{"compound": "ZrV3N4", "space_group": "Cmmm", "method": "PBEsol", "density of states within about 0.2 eV of the Fermi level [states/eV per atom]": 0.691, "spin polarisation near the Fermi level [%]": 16.55, "largest spin moment on one atom [μB]": 0.422}
{"compound": "Ta₂Cr₃Ru", "space_group": "R3̄m", "method": "AM05", "density of states within about 0.2 eV of the Fermi level [states/eV per atom]": 1.439}
{"compound": "RuCoCuAl", "space_group": "P4mm", "method": "vdW-DF", "density of states within about 0.2 eV of the Fermi level [states/eV per atom]": 1.227, "mean Fermi velocity [10⁵ m/s]": 2.561, "spin polarisation near the Fermi level [%]": -35.22, "largest spin moment on one atom [μB]": 0.914}
{"compound": "Ca₂Fe₂Ge₂N", "space_group": "C2/m", "method": "PBEsol", "density of states within about 0.2 eV of the Fermi level [states/eV per atom]": 0.476}
{"compound": "Sr₂RhPtSi₂", "space_group": "P4̄m2", "system": "in the Sr₂RhCoSi₂ lattice", "method": "AM05", "density of states within about 0.2 eV of the Fermi level [states/eV per atom]": 0.364}
{"compound": "PbSn₂ZnTe₄", "space_group": "P4mm", "system": "external pressure of 2 GPa", "method": "HSE06", "density of states within about 0.2 eV of the Fermi level [states/eV per atom]": 0.106}
{"compound": "Y₆C₂N", "space_group": "C2/m", "method": "N12", "density of states within about 0.2 eV of the Fermi level [states/eV per atom]": 0.848}
{"compound": "L10 VRh", "method": "r2SCAN", "density of states within about 0.2 eV of the Fermi level [states/eV per atom]": 1.037, "mean Fermi velocity [10⁵ m/s]": 4.554, "shear modulus (Hill average) [GPa]": 100.5, "Young's modulus (Hill average) [GPa]": 266.4, "elastic constant C11 [GPa]": 443.6, "elastic constant C12 [GPa]": 128.8}
{"compound": "V₃Fe", "space_group": "Pm3̄n", "method": "SCAN", "remark": "doubtful", "density of states within about 0.2 eV of the Fermi level [states/eV per atom]": 0.734}
{"compound": "Mn₂Zr₂CSn₂", "space_group": "I4/mmm", "method": "HSEsol", "density of states within about 0.2 eV of the Fermi level [states/eV per atom]": 0.337, "spin polarisation near the Fermi level [%]": -43.67, "largest spin moment on one atom [μB]": 3.483}
{"compound": "MgTi4N5", "space_group": "Immm", "method": "r2SCAN", "density of states within about 0.2 eV of the Fermi level [states/eV per atom]": 0.314, "shear modulus (Hill average) [GPa]": 202.0, "Young's modulus (Hill average) [GPa]": 484.4, "Poisson's ratio (Hill average)": 0.199, "longitudinal speed of sound in a polycrystal [km/s]": 10.38, "transverse speed of sound in a polycrystal [km/s]": 6.366}
{"compound": "Hf3Sn", "space_group": "Pm-3n", "method": "r2SCAN", "density of states within about 0.2 eV of the Fermi level [states/eV per atom]": 1.112}
{"compound": "AuAg4CuSn4", "space_group": "Pm", "system": "+1% biaxial strain in the (100) plane", "method": "r2SCAN", "density of states within about 0.2 eV of the Fermi level [states/eV per atom]": 0.295}
{"compound": "Ta4Mo2C3", "space_group": "P3m1", "method": "r2SCAN+rVV10", "remark": "doubtful: the average over energy may be far from the value at the Fermi level itself, and can even change the other way", "density of states within about 0.2 eV of the Fermi level [states/eV per atom]": 0.326}
{"compound": "Mo₃Ru₃AgAl", "space_group": "Pmm2", "method": "TM", "density of states within about 0.2 eV of the Fermi level [states/eV per atom]": 0.951}
{"compound": "PtPd₄Ag₃Au", "space_group": "Imm2", "system": "+3.38% shear deformation between [001] and [100]", "method": "SOGGA11", "density of states within about 0.2 eV of the Fermi level [states/eV per atom]": 0.570}